Simulation summary

SOGGA11 predicts that hexagonal Pd3InSn2 (space group P-6m2) (at 3 GPa) has a volume of 20.4 Å³/atom.
r2SCAN predicts that hexagonal IrNi5 (space group P-62m) has a volume of 11.3 Å³/atom.
MS-PBEl predicts that orthorhombic Y3HfN4 (space group Cmmm) has a volume of 13.7 Å³/atom.
r2SCAN predicts that hexagonal Ag6In2SnSb (space group P-6m2) has a volume of 22.0 Å³/atom.
PET-OMat-S (machine-learned potential) predicts that orthorhombic LaCe2In2 (space group Imm2) (+0.8% uniaxial strain along [100]) has a volume of 30.5 Å³/atom.
r2SCAN gives hexagonal Ti4C2PSe (space group P-6m2) a volume of 13.0 Å³/atom.
PBEsol predicts that tetragonal Ta3Cd2 (space group I4/mmm) has a volume of 18.7 Å³/atom.
EAM (force field) gives tetragonal Fe3CoPd4 (space group P4/mmm) a volume of 13.3 Å³/atom.